DFT results

HfMoN2 in P-6, No. 174 by r²SCAN => average DOS within approximately ±0.4 eV of the Fermi level 0.193 states/eV per atom
Sc2TiN3 in Immm by RPA@r2SCAN => ΔHf -1.96 eV per atom
TiSn3Te7S in Pm, No. 6 by rVV10 => ρ_calc 5.765 g/cm³, average nearest-neighbour interatomic distance 2.840 Å, a 6.248 Å, unit-cell parameter b 4.051 Å, lattice constant c 15.18 Å, conventional-cell β 94.85 deg
Ca2CdAsSb in Cmc21 by r²SCAN => ΔHf -1.04 eV per atom
ScTa2Al4 in I4/mmm, No. 139 by HSE => second-order elastic constant C33 292.9 GPa, second-order elastic constant C44 90.85 GPa, Poisson's ratio (Voigt–Reuss–Hill average) 0.215, aggregate compressional wave velocity VP 6.097 km/s, polycrystalline transverse sound velocity 3.672 km/s, θD from elastic constants 464.4 K
MgB2SiN4 in I-42m, No. 121 by GGA-PBEsol => frequency of the lowest Γ-point optical mode (negative values denote imaginary frequencies) 378.3 cm⁻¹, ε∞ (isotropic average) 4.944, mean long-wavelength refractive index 2.224, optical anisotropy Δn (ne − no) 0.030
BaB2PbO6 in R-3, No. 148, +1% biaxial strain in the (10-10) plane by r²SCAN => volume per atom 13.9 Å³ per atom
Sr2CdBi2 in Cmc2_1, No. 36 by PET-MAD-S 1.6 (machine-learned potential) => Voigt–Reuss–Hill shear modulus 18.11 GPa, polycrystalline Young's modulus (Hill) 44.49 GPa, Poisson's ratio (Voigt–Reuss–Hill average) 0.228, aggregate compressional wave velocity VP 2.796 km/s, polycrystalline transverse sound velocity 1.659 km/s, θD from elastic constants 166.3 K